Computed values

r2SCAN predicts that the S$_{\mathrm{C}}$ defect in 2H-SiC (1 in 18) (remark: doubtful) has a n at 193 nm of 3.844.
PBEsol gives monoclinic Lu$_4$Te$_3$SO$_3$ in C2, No. 5 a n at 193 nm of 2.008 and an absorption index k at 193 nm of 2.000.